1. triclinic Ca$_2$Bi$_2$(PO$_4$)$_3$Cl (space group P1, no. 1): r2SCAN meta-GGA calculated energy band gap 4.4 eV
2. tetragonal MgVO$_2$ (space group I4$_1$/amd, no. 141): r2SCANh calculated energy band gap 2.7 eV
3. rhombohedral Ni$_8$Ga$_7$Ge (space group R3, no. 146): r2SCAN meta-GGA calculated energy band gap 0.0 eV
4. cubic Hf$_3$MoN$_6$ (space group Ia$\bar{3}$, no. 206): r2SCAN meta-GGA calculated energy band gap 0.9 eV
5. NaAg2F6 (space group C2/c): HSE06 hybrid DFT calculated energy band gap 1.3 eV
6. monoclinic CdZn$_2$TeSe$_2$ (space group Cc, no. 9): HSE06 hybrid DFT calculated energy band gap 1.9 eV
7. rhombohedral BaCeO$_3$ (space group R$\bar{3}$c, no. 167): HSE06 hybrid DFT calculated energy band gap 4.1 eV; vs observed: BaCeO3 (perovskite, Pnma): band gap 3.2 eV
8. rock-salt NaCl (space group Fm$\bar{3}$m, no. 225): HSE06 hybrid DFT calculated energy band gap 6.7 eV; vs observed: band gap 8.5 eV (rock-salt, approximate)